Simulation summary

GLLB-SC run on GaAl2P3 (Cc) finished: hole effective mass (harmonic mean over directions) = 0.342 m_e
PBE run on Ta2O5 (Cmmm), +4.5% biaxial strain in the (001) plane, other dimensions held finished: hole effective mass (harmonic mean over directions) = 2.452 m_e, E(ε) − E(0) = 85.10 meV/atom, average in-plane normal stress (+ tensile, − compressive) = 19.30 GPa